compound  symmetry  case  functional  remark  quadrupole coupling eQVzz/h of ⁹¹Zr [MHz]  field-gradient asymmetry η
monoclinic ZrO2  P21/c  Cl on O's site next to Ga on Zr's site, charge -1, spin 1/2, on the O site with 3 Zr at a mean 2.09 Å, about C1 symmetry, nucleus: Zr with 6 O at 2.12 to 2.29 Å and 1 Cl at 2.51 Å, with the most spin  HSE06 hybrid DFT  not checked against measurements; this charge is never the stable one  -20.9  0.20